Formula, Space group, Case, Functional, Remark, Result, experiment
C11H7N, No. 4, -, DFT (LDA), -, hole mass (harmonic mean over directions) 2.741 m_e, -
CuAgSc2S3Te, No. 8, lattice fixed to that of CuAgAl2S3Te, MS2, -, hole mass (harmonic mean over directions) 0.876 m_e, -
In2Ga2SSe3, Pm, "-3.6% biaxial strain in the (001) plane, other dimensions held", EV93, -, hole mass (harmonic mean over directions) 0.441 m_e, -
C10H18Br2N4Te2Sn, No. 2, -, HSE06+D3(BJ), doubtful, hole mass (harmonic mean over directions) 2.069 m_e, -
Kr, No. 194, at a pressure of 8 GPa, MS-B86bl, -, hole mass (harmonic mean over directions) 1.159 m_e, -
C22H15F2O6P, No. 1, -, r2SCAN+D3(BJ), doubtful, hole mass (harmonic mean over directions) 2.542 m_e, -
ordered Zn0.75Hg0.25Se, No. 25, -, DFT-PBEsol, doubtful, hole mass (harmonic mean over directions) 0.139 m_e, -
Rb2BaCd2S4, C2/m, on the lattice of Cs2BaCd2S4, v2-sregTM, doubtful, hole mass (harmonic mean over directions) 1.338 m_e, -
C8H12N4, No. 2, uniaxial [001] strain of -1.2%, r2SCAN+D3(BJ), doubtful, hole mass (harmonic mean over directions) 7.794 m_e, -
CdPbCl6, No. 148, -, optB86b-vdW, doubtful, hole mass (harmonic mean over directions) 2.251 m_e, -
K2ZrBr5Cl, No. 107, -, DFT-PBEsol, doubtful, hole mass (harmonic mean over directions) 1.002 m_e, -
ZnTe, No. 164, -, DFT (LDA), -, hole mass (harmonic mean over directions) 0.260 m_e, ZnTe (F-43m): hole mass = 0.6 m_e (300 K)
zinc-blende AlAs, -, -, DFT (r2SCAN), -, hole mass (harmonic mean over directions) 0.266 m_e, -
zinc-blende BeS, F-43m, -, mBJ, -, hole mass (harmonic mean over directions) 0.547 m_e, -
α-B, R-3m, "+2.4% biaxial strain in the (11-20) plane, other dimensions held", DFT (r2SCAN), -, "hole mass (harmonic mean over directions) 0.291 m_e; energy relative to the unstrained cell 14.22 meV/atom; mean in-plane stress, positive in tension 12.71 GPa", "unstrained B (β-rhombohedral, R-3m): hole mass = 1.8 m_e"
Na4HgP2, No. 166, uniaxial [0001] strain of -0.75%, PBEsol+D3(BJ), -, hole mass (harmonic mean over directions) 0.731 m_e, -
Rb2PbHfSe4, No. 10, -, DFT-PBEsol, -, hole mass (harmonic mean over directions) 0.344 m_e; shear modulus (Hill average) 22.54 GPa; Young's modulus (Hill average) 56.44 GPa; Poisson's ratio (Hill average) 0.252; longitudinal speed of sound in a polycrystal 3.328 km/s, -
Si2H4O2SSe, Pc, at 1 GPa, optB88-vdW, -, hole mass (harmonic mean over directions) 2.855 m_e, -
GdVO4, No. 141, -, DFT (r2SCAN), doubtful, hole mass (harmonic mean over directions) 7.364 m_e, -
AuBiTe, C2/c, -, DFT (r2SCAN), doubtful: the gap is so narrow that the bands may be inverted, hole mass (harmonic mean over directions) 0.312 m_e, -
La3TiO4Cl5, No. 62, "biaxial ε∥ = -2%, (100) plane", r2SCAN+D3(BJ), -, "hole mass (harmonic mean over directions) 0.917 m_e; energy relative to the unstrained cell 6.731 meV/atom; mean in-plane stress, positive in tension -2.877 GPa", -
C2H9N11O8, No. 15, at a pressure of 2 GPa, r2SCAN+D3(BJ), doubtful: two programs disagree under rVV10, hole mass (harmonic mean over directions) 4.124 m_e, -
MgMoN2, No. 186, -, SCAN, -, hole mass (harmonic mean over directions) 0.705 m_e, -
CH7N7O4, No. 7, -, r2SCAN+D3(BJ), doubtful, hole mass (harmonic mean over directions) 4.680 m_e, -
CaAlCuS3, No. 63, -, DFT-PBEsol, doubtful, hole mass (harmonic mean over directions) 0.851 m_e, -
InGeTe3, No. 148, -, r2SCAN+D3(BJ), doubtful, hole mass (harmonic mean over directions) 0.537 m_e, -
ordered Ga0.625Al0.375Se0.875S0.125, No. 156, at a pressure of 1.5 GPa, mTASK, -, hole mass (harmonic mean over directions) 1.173 m_e, -
LiIn5S4Se4, P-42m, -, DFT (r2SCAN), doubtful, hole mass (harmonic mean over directions) 0.540 m_e, -
COSe, No. 160, lattice fixed to that of COS, TASK, -, hole mass (harmonic mean over directions) 2.745 m_e, -
Cu6TaVTe8, P-4m2, -, DFT-PBEsol, -, hole mass (harmonic mean over directions) 0.379 m_e, -
AgZrPO5, No. 15, -, DFT (r2SCAN), doubtful, hole mass (harmonic mean over directions) 6.576 m_e, -
ordered Mg1.5Zn0.5PbS2Se, No. 1, "biaxial ε∥ = -1.5%, (001) plane", DFT-PBEsol, -, "hole mass (harmonic mean over directions) 1.162 m_e; energy relative to the unstrained cell 1.550 meV/atom; mean in-plane stress, positive in tension -0.595 GPa", -